crystal; space group; functional; lowest optical phonon at the zone centre (negative if imaginary) [cm⁻¹]
TaTi2Co6; C222; MACE-MPA-0 (machine-learned potential); -60.99
ScAlO₃; R3c, no. 161; RPBE; 220.4